First-principles data

r2SCAN predicts that amorphous InGaZnO with metal composition In:Ga:Zn = 1:2:1 in atomic ratio (remark: a learned potential made the glass; not checked against measurements) has a mean effective mass of electrons of 0.253 m_0.
HSE06 predicts that amorphous In-Mg oxide (In:Mg = 5:1) (remark: a learned potential made the glass; not checked against measurements) has a mean effective mass of electrons of 0.231 m_0.